Formula	Symmetry	Method	Remark	Result
tetragonal Zr2Fe2RhIrAl2	P-4m2	r2SCAN	-	volume 15 Å³ per atom
rhombohedral CsK(BF4)2	R-3m	HSE06	-	calculated band-gap energy 10.4 eV
Tl2SeBr2Cl4	I4/m	r²SCAN+rVV10	-	calculated direct gap Eg,dir with spin-orbit coupling included 2.38 eV
hexagonal HfNb4S8	P63/mmc	r²SCAN shifted to the HSE06 gap	-	n∞ 3.74; electronic contribution to the dielectric constant 14.0; n(589 nm) 4.25; optical birefringence (λ → ∞) 0.533; double refraction for 589 nm light 0.871; threshold energy for direct absorption of 1 per micrometer 0.88 eV
tetragonal Ti2Ni2Pt2ZnAl	P-4m2	r2SCAN	-	R(450 nm) 49 %; R(550 nm) 49 %; R(633 nm) 47 %; R(650 nm) 46 %
rhombohedral La2IrTe	R-3m	r²SCAN+rVV10	-	average Bader volume of La 22.7 Å3; average Bader volume of Ir 33.0 Å3; average Bader volume of Te 41.1 Å3
tetragonal Sr2Ni3AgSb4	P-4m2	r2SCAN	-	width of the hyperbolic frequency range 0.00 eV; average interband ε₂ between 800 and 2500 nm 29
tetragonal La16Ni8O33	I-4	r²SCAN+U	metallic, and in good metals electrons carry most of the heat	Pugh's ratio B/G 1.96; longitudinal sound velocity 5.65 km s⁻¹; S-wave velocity VS 3.11 km s⁻¹; Debye sound velocity vD 3.47 km s⁻¹; TD 435 K; minimum lattice thermal conductivity 1.2 W/m·K
orthorhombic Ba2Sr6MnTi7O22	Cmm2	r²SCAN+U	-	me* 0.78 m_e
hexagonal Hf6FeP2	P-62m	r2SCAN	-	Hf 5d PDOS at EF (states/eV/Hf atom) 0.68; Fe 3d PDOS at EF (states/eV/Fe atom) 0.91; P 3p PDOS at EF (states/eV/P atom) 0.064
tetragonal WMoCr2	P4/mmm	r2SCAN	-	magnetization 0.058 T; spin polarization at EF -18 %
CaTiPt2Zn	I-4m2	r2SCAN	-	density of electronic states at εF 0.78 per eV per atom
orthorhombic ZrRhSi3	Cmmm	r2SCAN	-	average interband ε₂ between 800 and 2500 nm 28
monoclinic YPaSe4	C2/m	r²SCAN with spin–orbit coupling	-	hole-band spin splitting 0.00 meV; spin-splitting coefficient αVB 0.00 eV Å; spin-orbit-induced spin splitting in the conduction band 0.00 meV; CB spin-splitting coefficient α 0.00 eV Å
ScPt4Zn3	I4/mmm	r2SCAN	-	average Sc Bader charge 1.68 e; average Pt Bader charge -0.85 e; average Zn Bader charge 0.57 e
rhombohedral NaLi2TlBr6	R3	r²SCAN+rVV10	-	ΔEf -1.3 eV atom⁻¹
trigonal Au6GeBi2	P-3m1	r2SCAN	-	5d-projected electron count per Au site in the occupied bands 9.7; barycentre of the filled part of the Au 5d band referenced to the Fermi energy -4.66 eV; 4s-projected electron count per Ge site in the occupied bands 1.7; barycentre of the filled part of the Ge 4s band referenced to the Fermi energy -8.72 eV; 4p-projected electron count per Ge site in the occupied bands 2.9; barycentre of the filled part of the Ge 4p band referenced to the Fermi energy -4.12 eV
triclinic CsNaHg2F8	P-1	r2SCAN	-	separation of the two highest valence bands in the VBM spin channel 0.96 eV
hexagonal TiPtP	P-62m	r2SCAN	-	product of resistivity and electron mean free path along the least favourable axis 20.6 ×10⁻¹⁶ Ω m²; degree of transport spin polarisation -3 %
monoclinic Sr3HfV2O9	C2	r²SCAN+U	-	average spin moment per V atom including induced moments 1 μ_B
orthorhombic Ba2Cd3Bi4	Cmce	r²SCAN+rVV10	-	volume 31 Å³ per atom
orthorhombic EuMgPd	Pnma	r2SCAN	-	shear modulus G 22.7 GPa; Young's modulus E 59.5 GPa; Poisson's ratio σ 0.31; density 6.68 g/cm³; incompressibility K 52.9 GPa; A^U 0.40
Sc4Pd2Zn5	P2/m	r2SCAN	-	imaginary part of the dielectric constant due to interband transitions at 0.5 eV 123; imaginary part of the dielectric constant due to interband transitions at 0.75 eV 59; imaginary part of the dielectric constant due to interband transitions at 1 eV 39; imaginary part of the dielectric constant due to interband transitions at 1.25 eV 28; imaginary part of the dielectric constant due to interband transitions at 1.5 eV 21; imaginary part of the dielectric constant due to interband transitions at 2 eV 12
trigonal VCrInC	P-3m1	r2SCAN	-	electric field gradient (EFG) Vzz at vanadium nuclei 0.12 ×10²¹ V/m²; vanadium electric field gradient (EFG) asymmetry parameter 0.00; modulus of the vanadium nuclear quadrupole coupling e²Qq/h 0.148 MHz; maximum vanadium nuclear quadrupole resonance (NQR) frequency 0.032 MHz; electric field gradient (EFG) Vzz at chromium nuclei 1.64 ×10²¹ V/m²; chromium electric field gradient (EFG) asymmetry parameter 0.00
SrCuSi	P-6m2	r2SCAN	-	elastic tensor component C11 110 GPa; elastic tensor component C12 62.1 GPa; elastic tensor component C13 32.9 GPa; elastic tensor component C33 98.0 GPa; elastic tensor component C44 31.7 GPa
tetragonal Ba2CaO2Cl2	I4/mmm	r2SCAN	-	hole effective mass in the ab plane 1.0 m_e
monoclinic InCrF4	C2/m	r²SCAN+U+rVV10	-	magnetic moment 0.5 μB/atom
rhombohedral Zn2InAl	R-3m	r2SCAN	-	electric field gradient (EFG) Vzz at zinc nuclei -4.05 ×10²¹ V/m²; zinc electric field gradient (EFG) asymmetry parameter 0.00; modulus of the zinc nuclear quadrupole coupling e²Qq/h 11.9 MHz; maximum zinc nuclear quadrupole resonance (NQR) frequency 3.58 MHz; electric field gradient (EFG) Vzz at indium nuclei -9.02 ×10²¹ V/m²; indium electric field gradient (EFG) asymmetry parameter 0.00
orthorhombic La2Al2GeS8	Cmc21	r2SCAN	-	average Bader volume of La 21.4 Å3; average Bader volume of Al 4.9 Å3; average Bader volume of Ge 12.7 Å3; average Bader volume of S 29.0 Å3
cubic BaNi4Si12	Im-3	r2SCAN	-	minimum Ni–Si interatomic distance 2.31 Å; minimum Ba–Si interatomic distance 3.20 Å
Ru4PtGa5	P4/mmm	r2SCAN	-	optical absorption per unit volume of a small spherical particle in water between 400 and 700 nm 17 μm²/μm³; optical absorption per unit volume of a small spherical particle in water between 700 and 1350 nm 9.6 μm²/μm³
Fe2Ni5Pt5	C2/m	r2SCAN	-	density of electronic states at εF 0.73 per eV per atom